First-principles data

| crystal | space group | theory | remark | mixing energy relative to NiTi and NiHf in the P31m structure [meV per atom] |
|---|---|---|---|---|
| trigonal Ni9Hf4Ti5 | No. 157 | SCAN | doubtful: it includes the strain energy of another functional's geometry | -6.116 |